Simulation summary

1. Na2LaYTe2S2 (#10): DFT (r2SCAN) enthalpy of formation -1.81 eV atom⁻¹
2. Ta3Si5C8 (#156), substitutional N on the C site (N_C) (site 3 of 8), 3.12% N: DFT (PBEsol) density of electronic states g(E) within roughly 0.4 eV on either side of the Fermi level 0.314 states/eV per atom
3. L10 NbIr, substitutional Cd on the Nb site (Cd_Nb), 1 in 16: optPBE-vdW density of electronic states g(E) within roughly 0.4 eV on either side of the Fermi level 0.841 states/eV per atom
4. YMn2GeSi, (100) film, about 8 Å thick, with Re for the outermost Mn: hybrid DFT (HSE06) E_vac − E_F 4.38 eV
5. (001) YbAu3 surface (#59), 5.2 Å film: DFT (r2SCAN) (remark: doubtful: the cells may differ in a second way, such as a distortion that only some of them made, so their differences needn't come from the stated change) surface energy 0.67 J/m^2
6. (100) KGdTe4 surface (#125), 6.7 Å film: PBEsol+SOC net spin moment 1.16 μB/atom
7. Sc2ZrGa2 (P4/mbm), Sn substituting for Ga, 1 in 12: DFT (r2SCAN) density of electronic states g(E) within roughly 0.4 eV on either side of the Fermi level 1.048 states/eV per atom
8. (001) RuIr surface (#51), 14.1 Å film: r2SCAN+rVV10 E_vac − E_F 5.44 eV
9. Ni3Au4 (#139), substitutional Pd on the Au site (Pd_Au) (13-fold site), 1 in 20: r2SCAN+rVV10 density of electronic states g(E) within roughly 0.4 eV on either side of the Fermi level 0.775 states/eV per atom, spin polarization P close to the Fermi level -61.63 %, net spin magnetization integrated over the cell 10.39 Bohr magnetons, largest atomic spin magnetic moment 0.801 Bohr magnetons
10. CdZn4S4Se (I-4m2), I substituting for Se, 1 in 5: optPBE-vdW (remark: doubtful: it includes the strain energy of another functional's geometry) substitution energy E_sub 1.39 eV
11. Ba2Cu2CoO2S2 (I4/mmm), neutral Cu vacancy, 36-atom cell: vdW-DF2 density of electronic states g(E) within roughly 0.4 eV on either side of the Fermi level 0.575 states/eV per atom, net spin magnetization integrated over the cell 9.423 Bohr magnetons, largest atomic spin magnetic moment 1.968 Bohr magnetons
12. SnPt2S2Se4 (#156), neutral Se vacancy (V_Se) (site 4 of 4), 36-atom cell, from the pure elements: optB88-vdW (remark: doubtful: it includes the strain energy of another functional's geometry) formation energy 1.78 eV
13. Zr3AlCN (#164), substitutional Ta on the Zr site (Ta_Zr) (next to 3 C), 1 in 18: DFT (r2SCAN) density of electronic states g(E) within roughly 0.4 eV on either side of the Fermi level 0.359 states/eV per atom
14. Rh2NiAl (Fm-3m), (110) surface, 8.3 Å film: HISS net spin moment 0.51 μB/atom
15. YPd3Ga4 (#123): DFT (r2SCAN) density of electronic states g(E) within roughly 0.4 eV on either side of the Fermi level 0.452 states/eV per atom
16. Li2HCl (R-3m), (11-20) surface, 15.0 Å film: DFT (r2SCAN) ionization potential 5.75 eV